Formula, Symmetry, Functional, Calculated absolute offset from 1.7 eV of the G₀W₀ energy gap Eg including spin-orbit interaction [eV]
BrSbSe, P3m1, derived from G0W0@r²SCAN (with r²SCAN's spin-orbit coupling added), 0.36
AlBaGeH, P3m1, derived from G0W0@r²SCAN (with r²SCAN's spin-orbit coupling added), 0.43
chalcopyrite ZnSnP2, I-42d, derived from G0W0@r²SCAN (with r²SCAN's spin-orbit coupling added), 0.06
tetragonal BiIO, P4/nmm, derived from G0W0@r²SCAN (with r²SCAN's spin-orbit coupling added), 0.66